4H-carborundum, vacancy on the silicon sublattice neighboring silicon-site vanadium, 4H polytype, charge -2, spin 1/2, on the hexagonal site of Si and the quasi-cubic site of Si, about C1 symmetry, nucleus: Si with 4 C at 1.82 to 1.91 Å, 1.82 Å from the atom with the most spin | DD-PBE0 on HSE06 geometries (remark: the ground state is unsure; the isotropic part lacks core polarization) | Fermi-contact hyperfine coupling a for silicon-29 24.4 MHz | A_dip(²⁹Si) (A∥ = A_iso + 2A_dip) 0.61 MHz